Computed values

[transition-state theory on r²SCAN+rVV10 (no better than guessing on published processes)] bare C54-TiSi2(001) versus amorphous Si3N4 with 4.3 NH2 and 4.3 NH per nm², initial uptake of MoF6 with no inhibitor, precursor at 10 Pa (remark: this method missed its lab check on sticking probabilities; first steps on ideal surfaces, not a film's selectivity; one patch of a glass that a learned potential made; the slab has a lower form; this approach missed its lab check on selectivity; uptake on TiSi2(001) may be too high): log₁₀(r(TiSi2(001))/r(Si3N4)), T = 250 °C = 0.2, log₁₀(r(TiSi2(001))/r(Si3N4)), T = 400 °C = 1.0, log₁₀(r(TiSi2(001))/r(Si3N4)), T = 550 °C = 1.7